1. HfNbCN (space group Pmma, #51): DFT-PBEsol bulk modulus 283 GPa
2. ordered Cd0.2Hg0.2Zn0.6S (space group R3m, #160): PET-OMat-S+D3(BJ) (machine-learned potential) shear modulus (Hill average) 24.41 GPa, Young's modulus (Hill average) 65.27 GPa, elastic constant C11 95.73 GPa, elastic constant C12 50.54 GPa, elastic constant C13 46.37 GPa, elastic constant C33 124.8 GPa
3. AgCu2AsSe4 (space group Pmn21, #31), cell parameters taken from AgCu2AsS4: DFT-PBEsol (remark: without LO-TO splitting) highest zone-center phonon 203 cm⁻¹
4. ordered Mg0.2Cd0.8S0.6Te0.4 (space group R3m, #160): HSEsol calculated band gap 0.93 eV
5. NaCaCdBi (space group F-43m): PET-OMAD-S (machine-learned potential) lowest optical phonon at the zone centre (negative if imaginary) 62.19 cm⁻¹
6. K2RbSc3Se6 (space group Cm, #8): PET-MAD-S 1.6+D3(BJ) (machine-learned potential) volume 26.3 Å³ per atom
7. AlSCl (space group P3m1, #156), uniaxially strained by +1.5% along [1-100], zero transverse strain: r2SCAN+D3(BJ) lowest optical phonon at the zone centre (negative if imaginary) 79.38 cm⁻¹
8. MgV2O6 (space group C2/m, #12), uniaxially strained by -1.2% along [100]: PBE0-1/3 (remark: doubtful: a label or description may not fit the structure that was computed) calculated band gap 5.75 eV
9. In2BiSe (space group R-3m, #166): DFT-r2SCAN formation energy -0.23 eV per atom
10. YMgAl (space group Imma, #74), cell parameters taken from CaMgAl: DFT-PBEsol density of states within about 0.2 eV of the Fermi level 0.881 states/eV per atom, Drude plasma energy (mean over directions) 3.897 eV, resistivity times mean free path, ρλ (mean over directions) 14.33 10⁻¹⁶ Ω m²
11. Fe2CoIr6 (space group P-31m), +4.5% biaxial strain in the (0001) plane, other dimensions held: PBEsol+SOC density of states within about 0.2 eV of the Fermi level 1.089 states/eV per atom, largest spin moment on one atom 2.715 μB, largest orbital moment on one atom, in size 0.119 μB
12. 1T-NbTe2: DFT (LDA) density of states within about 0.4 eV of the Fermi level 0.623 states/eV per atom
13. ordered ScIn0.5Ga0.5O3 (space group P-3m1, #164), uniaxially strained by -3% along [0001]: DFT-HSE06 calculated smallest direct gap 3.738 eV, energy relative to the unstrained cell 8.791 meV/atom, uniaxial stress, positive in tension -7.434 GPa
14. Ra2YBiO6 (space group C2/m, #12): DFT-PBEsol mean distance from the Y site to its 6 nearest neighbours 2.215 Å
15. NbMoSeTe3 (space group P3m1, #156): optB86b-vdW density of states within about 0.2 eV of the Fermi level 0.629 states/eV per atom
16. Zr3TiN (space group Pm-3m, #221): DFT-PBEsol formation energy -0.78 eV per atom